Crystal & Space group & Functional & r2SCAN-based critical temperature within the isotropic Migdal–Eliashberg formalism [K] \\
\hline
V3B4 & Immm & isotropic Eliashberg theory in r2SCAN & 0.0 \\
H-phase Ti$_{2}$AlC & - & isotropic Eliashberg theory in r2SCAN & 0.0 \\
MoBeB & P6$_{3}$/mmc, hexagonal & isotropic Eliashberg theory in r2SCAN & 0.0 \\
Pr2IrPt3 & R-3m & isotropic Eliashberg theory in r2SCAN & 2.7 \\
Pd$_{8}$Pb & I4/mmm, tetragonal & isotropic Eliashberg theory in r2SCAN & 0.0 \\
ScTi$_{2}$N & Cmmm, orthorhombic & isotropic Eliashberg theory in r2SCAN & 0.5 \\